DFT results

TiBi [Pm-3m] was studied in DFT (PBEsol), where its D(E) averaged from about 0.2 eV below to about 0.2 eV above EF equals 1.372 states/eV per atom and its Fermi-surface average of vF equals 3.236 10⁵ m/s.
Within r2SCAN-L, Cd₆Zn [R-3] (remark: doubtful) is found to have a D(E) averaged from about 0.2 eV below to about 0.2 eV above EF of 0.376 states/eV per atom.
Mn₂Fe₃Sn₃ [Pmmm] was studied in rMS-RPBEl, where its D(E) averaged from about 0.2 eV below to about 0.2 eV above EF equals 0.523 states/eV per atom, its DOS spin polarization near EF equals -16.59 % and its maximum local spin moment equals 3.536 Bohr magnetons.
Within DFT (r2SCAN), Nb₅Te₄ [I4/m] (+1.12% shear strain between [001] and [100]) is found to have a D(E) averaged from about 0.2 eV below to about 0.2 eV above EF of 0.572 states/eV per atom, an elastic strain energy of 0.545 meV/atom and a σ_shear of 0.702 GPa.